tetragonal Sc2CoCu (P4/mmm) by r2SCAN meta-GGA => field gradient Vzz (Sc) 0.20 ×10²¹ V/m², field gradient's asymmetry (Sc) 0.00, quadrupole coupling size (Sc) 1.04 MHz, highest NQR line (Sc) 0.224 MHz, field gradient Vzz (Co) 0.72 ×10²¹ V/m², field gradient's asymmetry (Co) 0.00
tetragonal Zr4RuRh3 (P4/mmm) by r2SCAN meta-GGA => wavelength (dip in reflectance) 490 nm, reflectance (dip in reflectance) 38 %